Computed values

Calculations on C replacing O near the interface of an amorphous Al₂O₃ layer on amorphous InGaZn₄O₇ (0.3 Å into the a-Al₂O₃ from interface 1) with HSE06 (remark: one site in one model; includes a wider rearrangement of the stack; its depth differs with its charge; this method missed its lab check) yield an E(+6/+4) − EV, with EV of amorphous InGaZn₄O₇ of 1.90 eV.
Calculations on N replacing O near the interface of an amorphous HfO₂ layer on amorphous InGaZn₄O₇ (interface 2, depth 0.2 Å into a-InGaZn₄O₇, CN(Hf) = 2, CN(Zn) = 1) with HISS (remark: one site in one model; includes a wider rearrangement of the stack; not converged with the cell's size; the same calculation in HSE06 missed its lab check) yield an E(+5/+4) − EV, with EV of amorphous InGaZn₄O₇ of 1.22 eV.